| compound | symmetry | system | method | remark | substitution energy [eV] |
|---|---|---|---|---|---|
| Hf3 N4 O6 Ti3 | Amm2, orthorhombic | phosphorus-for-oxygen substitution (next to 1 Hf and 2 Ti), substitution level 1/18 | DFT-LDA | - | 6.6 |
| beta-cristobalite silica | I-42d, tetragonal | nitrogen-for-oxygen substitution, substitution level 1/16 | r2SCAN meta-GGA | - | 5.3 |
| Na9 P1 Sb2 | C2/m, monoclinic | germanium-for-antimony substitution, substitution level 1/4 | DFT (PBE) | doubtful: it includes the strain energy of another functional's geometry | 2.0 |
| WTi3Si4 | Pmm2 | Mn substituting for Ti (site 1 of 3), 1 in 12 | r2SCAN meta-GGA | - | 1.0 |
| Ga8 S3 Se5 | P3m1, trigonal | silicon-for-gallium substitution (site 7 of 8), substitution level 1/24 | DFT-LDA | doubtful: it includes the strain energy of another functional's geometry | 1.7 |
| zinc telluride | F-43m, cubic | antimony-for-tellurium substitution, substitution level 1/16 | DFT (PBEsol) | doubtful | 1.4 |
| PbSi11 | P3m1 | As substituting for Si (site 5 of 11), 1 in 44 | PET-OMAD-S (machine-learned potential) | - | 0.4 |
| delta′-dititanium nitride | I4_1/amd, tetragonal | phosphorus-for-nitrogen substitution, substitution level 1/10 | DFT (PBEsol) | - | 3.8 |
| Hf4 N5 Ti1 | I4/mmm, tetragonal | niobium-for-hafnium substitution (site 2 of 2), substitution level 1/20 | DFT-LDA | doubtful: it includes the strain energy of another functional's geometry | 1.5 |
| PtNiAl2 | I4/mmm | Au substituting for Pt, 1 in 8 | DFT (PBEsol) | - | 1.4 |
| copper gallium diselenide | P-4m2, tetragonal | silicon-for-gallium substitution, substitution level 1/8 | DFT (PBE) | doubtful: it includes the strain energy of another functional's geometry | 1.6 |
| FeB-type titanium monosilicide | Pnma, orthorhombic | aluminum-for-silicon substitution, substitution level 1/16 | RPBE | doubtful: it includes the strain energy of another functional's geometry | 0.8 |